First-principles data

formula  case  method  remark  quadrupole coupling C_Q of ⁷¹Ga [MHz]
amorphous indium-gallium oxide (1:5 In:Ga)  Ga atom (bonded to 4 O; to 5 O without the defect; 3.87 Å from the defect) at an O vacancy (charge +2; the missing O was bonded to 3 Ga; nearest metals Ga at 2.1 Å, Ga at 2.5 Å, Ga at 2.8 Å, Ga at 3.1 Å and Ga at 3.2 Å)  HSE06 on r2SCAN geometries  such values missed their lab check; a learned potential made the glass  25.2